DFT results

We ran transition-state theory on RPBE//r2SCAN+rVV10 on the etch step (*O)2SiF(OH) + HF(g) + HF(g) → (*O)2SiF2 + HF(g) + H2O(g) (HF replacing OH, with a second HF as the proton's relay) on amorphous SiO2 with 4.1 OH per nm² (at a site where one Si atom starts bonded to F at 1.59, O at 1.59, O at 1.61, O at 1.63 Å, 1.45 nm² cell) (remark: r2SCAN+rVV10 missed its lab check on barriers; one patch of a glass that a learned potential made; one site of one small amorphous model; the products lie above the transition state; the reference surface relaxed to a lower form; the surface is metastable, as it has a lower form) and found that its log10 of the rate constant (s⁻¹) from the adsorbed state at 25 °C is -0.1 and its log10 of the rate constant (s⁻¹) from the adsorbed state at 250 °C is 4.9.

We ran transition-state theory on rev-vdW-DF2//r2SCAN+rVV10 on the reaction Br* + H* → HBr(g) (recombinative desorption) at the two atoms of one dimer (Si-Br and Si-H) on H-terminated Si(001)-(2×1) except at the reaction site (2.36 nm² cell) (remark: r2SCAN+rVV10 missed its lab check on barriers; a lower path may exist; the products lie above the transition state) and found that its log10 of the rate constant in s⁻¹ at 400 °C is -6.2, its log10 of the rate constant in s⁻¹ at 600 °C is -1.5, its log10 of the rate constant in s⁻¹ at 800 °C is 1.5 and its log10 of the rate constant in s⁻¹ at 1000 °C is 3.6.

When the reaction SiH2Cl2(g) → SiHCl2* + H* (dissociative adsorption; SiHCl2 goes to the Ge atom and H to the Si atom) at the two atoms of one dimer (bare Si and bare Ge) on H-terminated Si(001)-(2×1) except at the reaction site (2.36 nm² cell) is calculated with transition-state theory on r2SCAN+rVV10 (remark: this method missed its lab check on barriers), the log10 of the rate constant in s⁻¹ from the adsorbed state at 800 °C is 11.3 and the log10 of the rate constant in s⁻¹ from the adsorbed state at 1000 °C is 11.4.